DFT results

With RPBE//rev-vdW-DF2, we obtain for the reaction CH3CHC* → CH2CHC* + H* on Ni-terminated δ-Ni2Si(100) (axes b < a < c) (remark: not checked against measurements) a reaction energy relative to isolated adsorbed species, without coadsorbate interactions of 0.41 eV.
Calculations on H2S adsorbed on fluorinated bixbyite Y2O3(111), with 9.3 F per nm² (coverage 0.52 per nm², reacted: split into SH (on Y) and H (on O), 1 S-H bond opened) with HSE06-D3//r²SCAN+rVV10 (remark: not checked against measurements; one of several forms of this termination; other products may be lower) yield a ΔE_ads, reactive, from the gas phase (exothermic < 0) of -0.99 eV.
With r²SCAN+rVV10, we obtain for the etch step (*O)3Si(OH) + HF(g) + HF(g) → (*O)2SiF(OH) + *OH + HF(g) (HF breaking the Si-O back bond, with a second HF as the proton's relay) on amorphous SiO2 with 1.4 free OH per nm² (at the Si that starts bonded to O at 1.62, O at 1.64, O at 1.64 and O at 1.66 Å, whose 1.66 Å bond breaks, 1.45 nm² cell) (remark: one patch of a glass that a learned potential made; one site of one small amorphous model; other bonds change too; the surface is metastable, as it has a lower form) a ZPE correction to the activation energy from the adsorbed state of -0.08 eV, a ΔZPE (separated reactants → TS) of 0.10 eV and a zero-point correction ΔE_ZPE to the energy of reaction from isolated reactants to isolated products of 0.13 eV.
With DFT-r2SCAN, we obtain for monoclinic HfO2 (P21/c) (film constrained in plane to the (101) net of the polar phase, biaxially strained by -3%, in its own energetically favored orientation) (remark: not checked against measurements; the monoclinic phase is strongly distorted) a mean static k value at fixed strain of 25.3, a static permittivity normal to the film (at fixed strain, with its long axis at about 45° to the film's normal, its twofold axis in the film's plane and the normal within its acute angle) of 19.6, a mean electronic dielectric constant of 4.54, a smallest principal component of the clamped static dielectric tensor of 15.8, an intermediate principal low-frequency dielectric constant at constant strain, ionic plus electronic of 21.3 and a largest principal static dielectric constant at fixed strain of 39.0.
Calculations on the gas-phase reaction CH3NHCH2CH2N(CH3)CH3 → CH3N(CH3)CHCH2 + CH3NH2 with ωB97M(2)//PBE0-D3(BJ) (remark: not checked against measurements) yield a ΔH_298K of reaction of 44.3 kJ/mol.
Calculations on nitrogen displaced off-center from the silicon lattice site in CaSi2 (space group R-3m) (Wyckoff 6c site of Si, shortest interatomic distance 2.43 Å (to Si)) with RPBE (remark: not checked against measurements; a host atom left its site as it relaxed) yield a relative formation energy of N (most stable site = 0) under extreme Ca-rich conditions, at which a native defect forms at no energy cost of 1.68 eV, a relative formation energy of N (most stable site = 0) under extreme Si-rich conditions, at which a native defect forms at no energy cost of 2.80 eV and an E_f − E_f,min for N sites at mid-range chemical potentials of 2.24 eV.
With RPBE on r²SCAN geometries, we obtain for gallium impurity atoms dissolved in TiAl3 (space group I4/mmm) (element-rich limits at μi = μi(pure element) or where a vacancy formation energy reaches zero, other compounds neglected) (remark: the same calculation in r2SCAN missed its lab check; this route is in doubt) a Q (V_Al mechanism, equilibrium, Ti-rich, from the most stable site) of 2.60 eV and an equilibrium activation energy Q for diffusion via Al vacancies in the Al-rich limit, measured from its lowest-energy site of 3.12 eV.
Calculations on polar orthorhombic (Pca21) ZrO2 with Al on 6.25% of the cation sites and compensating vacancies on 1.56% of the O sites (0% biaxial strain relative to the polar phase's (001) plane, lowest-energy orientation for this phase, one Zr30Al2O63 SQS cell) with HSE06 on r²SCAN+rVV10 geometries (remark: not checked against measurements) yield a ΔE vs. polar Pca21 film of 0.0 meV per formula unit.